{"formula": "P63/mmc Hf(0001) on Pna21 BiInO3(100)", "xc": "r2SCAN+rVV10", "remark": "this method failed a lab check: work of separation", "work of separation (WoS) [J/m²]": 4.62}
{"formula": "R3c BiFeO3(11-20) on F-43m SiGe(110)", "xc": "r2SCAN+rVV10 with HSE06 band edges", "valence-band edge of BiFeO3 above that of SiGe [eV]": -2.70, "conduction-band edge of BiFeO3 above that of SiGe [eV]": -0.327}